First-principles data

Q: What does GGA-PBEsol give for Ni₅Sr in #191 (using the LaNi₅ cell parameters)?
A: The mean nearest-neighbor separation is 2.491 angstrom and the mean Sr-site bond distance (CN = 18) is 3.045 angstrom.